Computed values

formula; symmetry; functional; remark; formation energy [eV/atom]
CsLiNb2S6; R32; r2SCAN; doubtful: it includes the strain energy of another functional's geometry; -1.00
Zn2MgN2; P-3m1, #164; PET-OMAD-S (machine-learned potential); -; -0.29
Pb3Ge7C2; Cm, #8; PET-OMAD-S (machine-learned potential); -; 0.55
Al2B3N4P; Imm2, #44; PET-OMat-S+D3(BJ) (machine-learned potential); -; -0.89